Calculated properties

Q: What does rev-vdW-DF2 give for the reaction Ru(dmpd)2* → Ru(CH3C(CH2)CC(CH2)CH3)(dmpd)* + H* on Ru(10-11) (dmpd: 2,4-dimethylpentadienyl) (remark: this method missed its lab check; the barrier may be far too high, as the path may not begin at the reactant's lowest pose)?
A: The intrinsic activation energy of the surface step, from the adsorbed reactant is 0.74 eV and the apparent activation barrier, referenced to the gas-phase reactant is -1.08 eV.

Task: estimate the DFT-HSE06 result for an As_Se center in ZnSe (zinc selenide) (ground-state structure at each charge state q) (remark: not checked against measurements).
Answer: algebraically smallest eigenvalue of Pij, the elastic dipole tensor, in the 0 charge state (positive if the crystal expands) -1.7 eV, intermediate eigenvalue of the elastic dipole tensor in charge state 0 (positive for lattice expansion) 2.2 eV and maximum eigenvalue of the elastic dipole tensor Pij for q = 0 (positive = expansive) 2.2 eV